compound; space group; case; functional; remark; surface energy per unit area [J m-2]
BaLa2MnO5; I4/mcm; (112) surface; r2SCAN+U; -; 0.95
WGa2(151); Cmcm, #63; -; DFT-r2SCAN; -; 1.79
A15 Nb3Pt(100); Pm-3n, #223; -; DFT-r2SCAN; -; 2.51
La3CSb(102); P4/mbm, #127; -; DFT-r2SCAN; perhaps lowered by a distortion; 0.72
Ba24BeHf5O36(2-10); P-1, #2; -; DFT-r2SCAN; -; 0.59
LiCrF6(01-1); P-1, #2; -; r2SCAN+U+rVV10; -; 0.16
GdAl(121); Pbcm, #57; -; DFT-r2SCAN; -; 1.22
Tl3Hf7TaSb4S24; P312; (0001) surface; DFT-r2SCAN; -; 0.08
Bi2Mg16Cd7Te23; P1; (11-1) surface; DFT-r2SCAN; -; 0.43
Hf6MnOs5(123); Immm, #71; spin polarization neglected; DFT-r2SCAN; -; 2.90
AcAt3(11-20); P63/m, #176; -; r2SCAN+rVV10; perhaps lowered by a distortion; 0.19
AgHgCdTe3; P-1; (11-2) surface; r2SCAN+rVV10; -; 0.34
Hf3SbS(001); P4/nmm, #129; -; r2SCAN+D4; -; 0.31
NaPaO3(101); P4/nmm, #129; -; r2SCAN+rVV10; -; 0.67
SnIrBr5(041); C2/m, #12; -; DFT-r2SCAN; perhaps lowered by a distortion; 0.02
Th3InN; Pm-3m; (221) surface; DFT-r2SCAN; -; 1.27
RbSrCaNF2(01-12); P3m1, #156; -; DFT-r2SCAN; -; 0.41
CsInO2; Pna21; (210) surface; DFT-r2SCAN; perhaps lowered by a distortion; 0.71
KNa7(110); Fm-3m, #225; -; DFT-r2SCAN; -; 0.20
V2Mo2O11(010); Pmn21, #31; -; DFT-r2SCAN; -; 0.20
La2BC(20-1); C2/m, #12; -; DFT-r2SCAN; -; 0.45
Na2Ca6Mn8H3Si15BO45(1-10); P1, #1; -; r2SCAN+U; -; 0.81
Bi3OTe3; P63/m; (11-21) surface; r2SCAN+rVV10; perhaps lowered by a distortion; 0.35
TaNbB2; Pmn21; (011) surface; DFT-r2SCAN; -; 3.65
PdPtGaAl; P21; (102) surface; DFT-r2SCAN; -; 1.45
HgAl4O7; C2/c; (100) surface; DFT-r2SCAN; -; 1.05
CoOs3Si6(100); P-4c2, #116; -; DFT-r2SCAN; -; 1.84
FeNiP6(001); C2/m, #12; spin polarization neglected; DFT-r2SCAN; -; 1.31
InTeI; P21/c; (100) surface; r2SCAN+rVV10; -; 0.11
CsTaWN4(0001); P31m, #157; -; r2SCAN+rVV10; may be polar; 0.46
PbTeO3; C2/c; (100) surface; DFT-r2SCAN; -; 0.22
ferrous tantalate(110); P42/mnm, #136; -; r2SCAN+rVV10; -; 1.23